Computed values

compound	space group	theory	frequency of the most intense IR-active phonon [1/cm]	I_IR of the strongest band [km/mol]	total integrated IR intensity [km/mol]	highest polar longitudinal optical phonon frequency [1/cm]
InGa3Se4	P63mc	r²SCAN+rVV10 and r²SCAN	208	461	1116	303
CdBeS2	I-42d, No. 122	DFT-r2SCAN	519	896	1913	575